{"compound": "amorphous InGaZnO4 with a low mass density of 5.53 g cm⁻³", "system": "In atom (bonded to 5 O; 3.31 Å from the defect) at interstitial H (charge -1; as a hydroxyl; nearest metals Zn at 2.4 Å, Zn at 2.6 Å, In at 2.8 Å, Zn at 3.2 Å and In at 3.3 Å)", "method": "HSE06 on r2SCAN geometries", "remark": "such values missed their lab check, which had only other elements; a learned potential made the glass; metals trap two of the electrons, and in HSE06 such forms are almost never as stable as charge +1", "¹¹⁵In NMR quadrupolar coupling parameter C_Q [MHz]": -177}